At the DFT-r2SCAN level, the (100) surface of IrAl [Pm$\bar{3}$m] (slab thickness 17.9 Å, surface cell 1×1, ions relaxed, plane spacing d = 1.50 Å at the cut, as-cut terminations Al and Ir, Al side, Al atom nearest the vacuum) shows an outward displacement from the bulk site of 0.10 Å, a lateral displacement from the bulk site of 0.00 Å, a Bader charge of 1.47 e and a shortest Al-Ir distance of 2.593 Å.
At the DFT-PBEsol level, the [011]-oriented step edge on the (100) face of Ir [Fm$\bar{3}$m] (10-fold coordinated Ir atom (neighbors within 3.25 Å) on the stepped (11 $\bar{1}$ 1) surface with 14.9 Å wide terraces and unreconstructed single-layer steps) shows an outward displacement from the bulk site (normal to the vicinal surface) of 0.07 Å, a mean change in its bond lengths from the bulk of -0.3 % and a centre of its occupied d states (relative to the Fermi level) of -3.37 eV.
According to DFT-PBEsol, the ledge along [$\bar{1}$2$\bar{1}$0] characteristic of vicinal planes tilted towards (0001) from the (10$\bar{1}$1) face of Ru [P6$_3$/mmc] ((20$\bar{2}$3) vicinal slab, no reconstruction, step height 1 layer, terrace width 10.8 Å, short first interlayer spacing on the terrace, lowest-energy step-edge termination (PBEsol), minimum coordination number 7 at Ru, evaluated at the Ru site of coordination number 10 within 3.15 Å) has an outward displacement from the bulk site (normal to the vicinal surface) of 0.02 Å, a mean change in its bond lengths from the bulk of -0.7 % and a centre of its occupied d states (relative to the Fermi level) of -2.94 eV.
According to DFT-PBEsol, the loosely packed step along the [11$\bar{2}$] direction on the (111) facet of Al [Fm$\bar{3}$m] (6-fold coordinated Al atom (neighbors within 3.41 Å) on the stepped (243) surface with 8.5 Å wide terraces and unreconstructed single-layer steps) has an outward displacement from the bulk site (normal to the vicinal surface) of -0.11 Å and a mean change in its bond lengths from the bulk of -2.6 %.
At the DFT-r2SCAN level, the (211) surface of NiAl [Pm$\bar{3}$m] (slab thickness 16.3 Å, 1×1 surface unit cell, geometry optimized, interplanar distance at the cut 1.17 Å, mixed Ni/Al termination on both faces, Ni at depth 1.09 Å from the uppermost atom) shows an outward displacement from the bulk site of 0.03 Å, a lateral displacement from the bulk site of 0.03 Å, a Bader charge of -1.64 e and a shortest Ni-Al distance of 2.459 Å.
According to DFT-PBEsol, the step along [3-31] on the (110) surface of MoSi2 (C11b structure, unreconstructed, one layer high, from the vicinal (3 2 -3) surface with terraces 5.6 Å wide, for the Mo atom with 8 neighbours within 3.13 Å) has an outward displacement from the bulk site (normal to the vicinal surface) of -0.10 Å, a mean change in its bond lengths from the bulk of -1.5 % and a centre of its occupied d states (relative to the Fermi level) of -2.46 eV.
According to DFT-PBEsol, the close-packed ledge of type A, with a fourfold microfacet, on (111)-oriented surfaces of CoSi$_2$ (fluorite structure, unreconstructed, terrace ending in a whole Si-Co-Si layer, one layer high, from the vicinal (112) surface with terraces 8.7 Å wide, third lowest-energy edge termination in PBEsol at midway chemical potentials, whose least coordinated atom is Co with 4 neighbours, with 1 fewer Si atom per period than the crystal and its terraces would have, mean over the Si atoms with 6 neighbours within 2.76 Å) has an outward displacement from the bulk site (normal to the vicinal surface) of -0.14 Å and a mean change in its bond lengths from the bulk of -2.5 %.
According to DFT-PBEsol, the step along [010] on the (100) surface of Cu [Fm-3m] (unreconstructed, one layer high, from the vicinal (501) surface with terraces 8.9 Å wide, for the Cu atom with 11 neighbours within 3.03 Å) has an outward displacement from the bulk site (normal to the vicinal surface) of 0.04 Å, a mean change in its bond lengths from the bulk of -0.3 % and a centre of its occupied d states (relative to the Fermi level) of -2.82 eV.